DFT results

Calculations on a Ni(110) contact to RbDyO$_2$(10$\bar{1}$4) with r²SCAN+rVV10 with HSE06 band edges (remark: this method failed a lab check: a barrier's change between two metals on one substrate; 4f levels left out) yield an n-type Schottky barrier of 1.78 eV and a p-type Schottky barrier of 3.26 eV. With r²SCAN with HSE06 band edges, we obtain for CoAl on 3C-SiC(001) (remark: this method failed its lab check) an n-type Schottky barrier of 0.30 eV and a p-type Schottky barrier of 1.92 eV. With r²SCAN with HSE06 band edges, we obtain for NbCr$_2$ on Ge(110) (remark: this method failed its lab check) an n-type Schottky barrier of 0.55 eV and a p-type Schottky barrier of 0.10 eV. With r²SCAN with HSE06 band edges, we obtain for K on BeTe(110) (remark: this method failed a lab check: a barrier's change between two contacts on one III–V crystal; this method failed a lab check: a barrier's change between two nitrides or other such compounds on Si or Ge) an n-type Schottky barrier of 0.77 eV and a p-type Schottky barrier of 1.64 eV. Calculations on Fe(110) on Hf-ended SrHfO3(010) (orthorhombic perovskite structure) with r²SCAN+rVV10 with HSE06 band edges yield an n-type Schottky barrier of 2.21 eV. Calculations on RhPb$_2$ on 3C-SiC(001) with r²SCAN with HSE06 band edges (remark: this method failed its lab check) yield an n-type Schottky barrier of 0.78 eV and a p-type Schottky barrier of 1.44 eV. Calculations on the Ni(001)–Ta$_2$O$_5$(100) (B-type pentoxide type) interface with r²SCAN+rVV10 with HSE06 band edges yield an n-type Schottky barrier of 0.99 eV. Calculations on Fm-3m Au(100) on P63/mmc CuScO2(10-10) with r²SCAN+rVV10 with HSE06 band edges (remark: this method failed a lab check: a barrier's change between two metals on one substrate) yield an n-type Schottky barrier of 2.35 eV and a p-type Schottky barrier of 1.31 eV.